DFT results

an α-In2Se3-type monolayer of Al2Se3 in its polar form, the polar form is taken with its fourfold metal below and sixfold above, in an applied vertical field D/ε0, positive upward, atoms held fixed by r2SCAN+rVV10 (remark: not checked against measurements) -> out-of-plane electronic sheet polarizability divided by ε_0 (slope of the potential step as a function of field) 7.83 angstrom